Calculated properties

We ran DFT-r2SCAN on a pair made of tantalum replacing tin and aluminum replacing tin (Ta_Sn–Al_Sn) in rutile O2Sn (global-minimum configuration found for each charge state) (remark: not checked against measurements) and found that its relaxation volume of the defect with charge 0 is -10.2 Å³, its slope of the defect formation energy versus biaxial strain in the (001) plane (tensile positive) for charge state 0 is 105 meV/% and its strain coefficient of the formation energy for uniaxial stress along [100], tension positive, charge state q = 0 is 21 meV/%.
When a single Si adatom on one-layer MoTe2 is calculated with r2SCAN+rVV10 (remark: this method missed its lab check on barriers; functionals disagree on its spin), the hopping barrier along the easiest diffusion direction is 0.119 eV.
We ran rev-vdW-DF2 on the elementary step Si2H6(ads) + I(ads) → SiH3SiH2(ads) + HI(ads) on Si-terminated Mo3Si(110) at a precoverage of 5.9 I nm⁻² (1.35 nm² of surface per periodic cell) (remark: this method missed its lab check on clean surfaces' barriers; it may split as it lands; the barrier may be too high, as the path starts above the reactants' lowest state; the layer rearranges into a higher form than its reference, and a lower one may exist) and found that its energy barrier measured from the isolated adsorbed reactants is 1.33 eV.
We ran RPBE on rescaled r2SCAN geometries on a freestanding 0.62-nm-thick (110)-oriented thin film of CoSi (P2_13) (12 layers, Si on both surfaces, cut plane 0.58 Å above the next Co/Si layer, 3.7 Cl per nm² as an ordered adlayer on the top surface) (remark: functionals differ widely on its moments) and found that its density of states at the Fermi energy per conductor atom is 0.557 states/(eV atom).
We ran r2SCAN with semicore states on an O atom (bonded to 2 Ga and 1 Zn at 1.87 to 2.02 Å) (the lower in coupling of 2 such) in amorphous GaZnO_x (Ga/Zn = 2/1) (defect-free, melt-quenched sample 8) (remark: such values missed their lab check; a learned potential made the glass; the sign means little, as η is near 1) and found that its ¹⁷O quadrupole coupling constant (C_Q) is 3.31 MHz.
We ran DFT-r2SCAN on diamond:In (Fd-3m host, 3.12% In occupancy of the C sites, 5.5×10²¹ dopants per cm³) (non-SOC calculation, ordered array of neutral impurities, host at its undoped r2SCAN lattice constants) (remark: not checked against measurements; its carriers are neither clearly free nor bound; the valence band edge is ill-defined) and found that its doping-induced shift of the lowest sublevel of the split valence band edge is -1.225 eV, its spectral weight carried by the lowest component of the split valence band maximum is 48 %, its doping-induced shift of the second-lowest sublevel of the split valence band edge is 1.484 eV and its SW of the 2nd-lowest VBM sublevel is 40 %.
We ran RPBE ΔSCF on r2SCAN+rVV10 geometries on a surface Ni atom (bonded to 9 Ni, and to C and Co of the adsorbate; 0.1 Å above the adsorbate-free surface's top heavy atom) beside the adsorbed product of the step CoCp(CO)2 → Co(C5H5)(CO)* + CO* on clean Ni(111) surface (coverage = 1.20/nm2) (remark: its lab check passed, but had no case like this; its calibration, in a metal, may not carry over; the product may have lower forms; about the mean of a spin-split line) and found that its binding energy of the Ni 2p3/2 photoemission line (zero at the Fermi level, calibrated using one measured line) is 852.17 eV.
When the first transition state in the aqueous cleavage of the Si-H bond of SiH(OH)2-H by HF2⁻ (3 further explicit waters, etchant at 1 mol/L, associative path; at this point: Si-F forms) is calculated with ωB97M-V/SMD//B3LYP-D4, the Si-H Wiberg bond order (bond to the leaving group) is 0.87, the IAO net charge q(Si) of the central atom is 1.37 e, the IAO charge q(H) of the leaving atom is -0.21 e and the Wiberg bond order (WBO) of the forming silicon–fluorine bond is 0.19.
When intergranular diffusion of hydrogen along the Σ5(210)[001] symmetrical tilt boundary of bcc tungsten is calculated with RPBE (remark: the same calculation in r2SCAN missed its lab check), the activation energy Q for diffusion parallel to [001], incl. any defect formation is 0.19 eV, the activation energy Q for diffusion parallel to [1-20], incl. any defect formation is 0.72 eV, the minimum activation energy over directions, referenced to bulk diffusion is -0.01 eV and the Q_gb,min − Q_bulk + E_seg is -0.98 eV.
When Cd on Ga's site next to Mn on Ga's site in wurtzite GaN (P63mc) (charge -1, spin 2, about Cs symmetry, nucleus: Ga with 4 N at 1.94 to 1.95 Å, 3.2 Å from the atom with the most spin, mean of 2 alike) is calculated with DFT-HSE06 (remark: the isotropic part lacks core polarization), the smallest-magnitude principal value of the ⁶⁹Ga hyperfine tensor is 11.9 MHz, the intermediate-magnitude principal value of the ⁶⁹Ga hyperfine tensor is 12.7 MHz and the ⁶⁹Ga principal hyperfine coupling constant (largest in magnitude) is 14.8 MHz.
When the WOCl3(OH2) + Cl⁻ channel of DEA to gaseous WOCl4(OH2) is calculated with CCSD(T)//ωB97X-D3(BJ) (remark: not checked against measurements; some of this molecule's thresholds have a large triples correction), the E_th (thermochemical, 0 K) is -0.97 eV.
When the reaction Hf(CH3O)(MeCp)2(CH3)* → Hf(MeCp)2(CH3)* + CH3O* on Hf/N-terminated HfN(100) is calculated with rev-vdW-DF2 (remark: this method missed its lab check), the forward activation barrier from the adsorbed reactant is 0.96 eV and the energy of the activated complex relative to the reactant in the gas phase is -1.30 eV.
When a free-standing (011) film of 8 cation layers cut from polar orthorhombic (Pca21) Hf0.5Zr0.5O2 (polar axis c, Hf and Zr in alternate planes, with 1 × (O²⁻ added on the positive face and O²⁻ taken off on the negative face) per 37 Å² cell) is calculated with HSE06 on r2SCAN+rVV10 geometries (remark: not checked against measurements; the bare film is only metastable; it may have no barrier to the lower form; only metastable), the ΔIP vs. bare film (bulk VBM reference, mean of both surfaces) is 0.21 eV.
We ran r2SCAN on HSE06 geometries on a pair made of the aluminum vacancy and nitrogen replacing oxygen (V_Al–N_O) in theta-Al2O3 (charge 0, spin 1, on the Al site with 4 O at a mean 1.77 Å and the O site with 3 Al at a mean 1.83 Å, about Cs symmetry) (remark: such values missed their lab check; not corrected for spin contamination) and found that its D_SS is 42347 MHz and its magnitude of the transverse zero-field splitting from dipolar spin-spin coupling alone is 280 MHz.
We ran DFT-r2SCAN on interstitial iridium (Ir_i) in AlCV2 (P6_3/mmc) and found that its magnetic moment on the Ir atom is 0 Bohr magnetons, its relaxation volume is 17.8 Å³, its minimum Ir-Al distance is 2.25 Å and its minimum Ir-V distance is 2.48 Å.
We ran PBEsol on HSE06 geometries on interstitial vanadium in alpha-Ge (at the measured lattice, charge +2, spin 3/2, about Td symmetry, nucleus: Ge with 4 Ge at 2.45 to 2.52 Å and 1 V at 2.86 Å, 2.86 Å from the atom with the most spin, mean of 6 alike) (remark: the isotropic part lacks core polarization) and found that its isotropic ⁷³Ge hyperfine constant is -0.02 MHz and its uniaxial part (A∥ − A_iso)/2 of the Ge-73 hyperfine tensor is -1.23 MHz.
When isolated Mn_ad on Ir(111) (biaxial tension, ε = 1.5%) is calculated with DFT-PBEsol (remark: not checked against measurements), the hopping barrier along the easiest diffusion direction is 0.238 eV.
We ran harmonic transition-state theory on optB88-vdW//rev-vdW-DF2 on the elementary step SiH2I2* → SiHI2* + H* on the Si termination of TaSi2(10-12) at 7.9 nm⁻² Br precoverage (1.53 nm² of surface per periodic cell) (remark: the same calculation in rev-vdW-DF2 missed its lab check on clean surfaces' barriers; the layer has a lower arrangement that the search missed; the surface itself rearranges; the layer rearranges into a higher form than its reference, and a lower one may exist; may include a further rebuilding of the surface; the barrier may be far too high, as the top wasn't joined to the reactant; no saddle, as the path falls straight to the products) and found that its log10 of the reactive sticking coefficient at 300 °C, neglecting site blocking by the layer is -20.1.
We ran optB88-vdW//rev-vdW-DF2 on the surface step Al(C2H5)3(ads) → Al(C2H5)2(ads) + C2H5(ads) on Al/Sc-terminated Al3Sc(111) with a preadsorbed Br coverage of 6.9 nm⁻² (1.16 nm² of surface per periodic cell) (remark: the same calculation in rev-vdW-DF2 missed its lab check on clean surfaces' barriers) and found that its forward activation barrier from the adsorbed reactant is 1.07 eV and its energy of the activated complex relative to the reactant in the gas phase is 0.25 eV.
When the band of the W-F stretch of F bonded to W (one mode per cell) at the reacting site after the step WF4* → WF3* + F* (earlier: WF6 dissociates at its bond to F, then the fragment gives F to the face) on clean Mo(110) surface (cell covering 1.1 square nanometres) is calculated with DFT-PBEsol (remark: not checked against measurements; the product may have lower forms), the infrared intensity per cell for polarization perpendicular to the surface is 91 km/mol.
We ran HSE06 (relaxed in HSE06) on one added water molecule (whole or as two hydroxyls) in amorphous In-Ga oxide (In:Ga = 1:5) (at a site beside a void where it rests at charge 0 as two hydroxyls, with O bonded to Ga at 1.94 Å, In at 2.18 Å, In at 2.62 Å, and O bonded to Ga at 2.06 Å, In at 2.15 Å) (remark: a learned potential made the glass; not checked against measurements, and a related check on crystals missed; one site in one model; includes a lasting rearrangement of the glass) and found that its energy of the dissociated state (two OH groups) relative to the molecular state is -0.30 eV.
We ran rev-vdW-DF2 on the band of the bend of OH bonded to Si (mixed with the Si-O stretch of OH bonded to Si; motion of the slab's own bonds; 5 modes per cell) at the reacting site after the step O-H* + HfCl4 → O-HfCl3* + HCl on (111) face of silicon with one OH grafted onto each outermost silicon atom (cell covering 1.2 square nanometres) (remark: an idealized termination; the product may have lower forms) and found that its intensity-weighted band centre (harmonic) is 886 cm⁻¹.
We ran r2SCAN-D4/SMD//B3LYP-D4 on the cleavage of the SiH-Si backbond by OH⁻ in water at a corner of the H-capped Si10 cage model of Si(111) (extra explicit waters: 3, etchant: 1 M, mechanism: associative) (remark: this method missed its lab check; no saddle was found, so a constrained structure stands in for it; in ωB97M-V/SMD it lies below a neighboring minimum, so is no barrier from that side) and found that its ΔG(separated reactants → TS2) for Si–Si bond cleavage at 25 °C is 30.4 kJ/mol.
We ran one-shot HSE06 on r2SCAN+rVV10 orbitals and geometries on a free-standing (001) film of 6 cation layers cut from monoclinic (P21/c) HfO2 (2×1 cell, bare, doped with 1 N for O and 1 F for O per 53 Å² cell, dopants in the outermost cation layer) (remark: not checked against measurements; the k-mesh can miss a band edge) and found that its ionization energy of the surface near the dopants is 7.45 eV, its ionization potential on the side away from the dopants is 7.97 eV, its surface electron affinity on the side of the slab closer to the dopants is 2.51 eV, its far-side electron affinity is 3.02 eV and its theoretical E_g (counting any surface states) is 4.9 eV.
When an ordered monolayer of the phosphonic acid C6H7O3P (R-PO(OH)2 → RPO3H* + H*, R = phenyl, H* on a surface anion) on unpassivated (010) face of β-Ga2O3 is calculated with BEEF-vdW on rev-vdW-DF2 geometries (remark: this kind of calculation missed its lab check; at one density or more, protons moved, so the layer isn't quite the equation's product; at one density or more, includes a rearrangement of the surface), the energetically most favorable coverage on a per-molecule basis (out of 1.46, 2.91 and 4.37) is 1.46 molecules/nm².
We ran DD-PBE0 on HSE06 geometries on yttrium replacing hafnium (Y_Hf) in HfO4Si (I4_1/amd) (charge 0, spin 1/2, about C1 symmetry, nucleus: O with 1 Si at 1.66 Å and 2 Hf at 2.11 to 2.82 Å, with the most spin) (remark: the defect's images may have set the spin's place) and found that its isotropic ¹⁷O HFCC is -55.8 MHz, its ¹⁷O dipolar hyperfine coupling T (A∥ = a_iso + 2T) is -92.8 MHz, its nuclear quadrupole coupling constant of ¹⁷O is -9.81 MHz and its site spin magnetisation (Voronoi-cell integration) is 0.573 electrons.
We ran PBEsol on HSE06+D3(BJ) geometries on a Se vacancy with added 2 F (charge -2; 1.2 Å into the monolayer WSe2 from the interface; nearest its centre are F at 1.1 Å, F at 1.4 Å and W at 2.7 Å) in a stack of amorphous HfO2/monolayer WSe2 stack (remark: atoms' shifts narrowly missed their lab check; one small model of the interface) and found that its initial-state shift in the 3d binding energy of one selenium atom caused by the defect centered 3.2 Å away is -0.50 eV, its initial-state shift in the 3d binding energy of one selenium atom caused by the defect centered 3.3 Å away is -0.33 eV, its defect-induced O 1s core-level binding energy shift (initial-state approximation, single atom at 3.4 Å from the defect centre, lower-valued of 2 groups there) is -0.45 eV, its initial-state contribution to the defect-induced O 1s binding-energy shift ΔE_B of an individual atom 3.4 Å from the defect center (algebraically higher of 2 distinct shifts at that distance) is -0.33 eV, its initial-state shift in the 3d binding energy of one selenium atom caused by the defect centered 3.4 Å away is -0.34 eV and its initial-state shift in the 3d binding energy of one selenium atom caused by the defect centered 3.6 Å away is -0.30 eV.
When a Zn atom (bonded to 4 O; to 5 O without the defect; 3.46 Å from the defect) at an O vacancy holding one H (charge -1; as H on metal; the missing O was bonded to 1 In, 1 Ga and 2 Zn; nearest metals Ga at 1.8 Å, Zn at 2.1 Å, In at 2.4 Å, Zn at 2.7 Å and Ga at 3.2 Å) in amorphous indium gallium zinc oxide with an atomic ratio of In:Ga:Zn = 3:2:1 is calculated with DFT-r2SCAN (remark: not checked against measurements; a learned potential made the glass; it may ionize in a larger cell; metals trap two of the electrons, and in HSE06 such forms are almost never as stable as charge +1; without the cell's charged background, about 0.2 eV higher per unit of positive charge; with the core hole its sign may differ), the initial-state zinc 1s core-electron binding energy minus its mean value in the film without defects is 0.06 eV and the defect-induced initial-state shift in the Zn 1s binding energy of the same atom is 0.12 eV.
When an ordered monolayer of the amine C6H7N (R-NH2 → RNH2*, R = phenyl) on bare NiAl(110) (3.46 molecules per nm², 2 per cell) is calculated with rev-vdW-DF2 (remark: this kind of calculation missed its lab check; such changes were mostly too negative), the work function change upon coating is -1.93 eV.
We ran LC-ωPBE-D3(BJ)/SMD//B3LYP-D4 on the aqueous reaction H3PO4 + Sc(OH)2(NHScCl2(H2O))(H2O) → ScCl2(OP(O)(OH)2)(H2O) + Sc(OH)2(NH2)(H2O) (1 M undissociated species in pure water, implicit solvent only) (remark: checked against only a few measurements) and found that its Gibbs free energy of reaction at 25 °C is -74.7 kJ/mol.
We ran RPBE//rev-vdW-DF2 on the reaction COH* → OH* + C* on Si-terminated ZrSi2(021) (axes c < a < b) and found that its forward activation barrier from the adsorbed reactant is 0.40 eV.
When a pair made of yttrium replacing germanium and nitrogen replacing oxygen (Y_Ge–N_O) in α-quartz GeO2 (charge 0, spin 1, about C1 symmetry, nucleus: Ge with 3 O at 1.74 Å and 1 N at 1.87 Å, 1.87 Å from the atom with the most spin) is calculated with r2SCAN on HSE06 geometries, the C_Q(⁷³Ge) is -13.8 MHz and the site spin magnetisation (Voronoi-cell integration) is -0.001 electrons.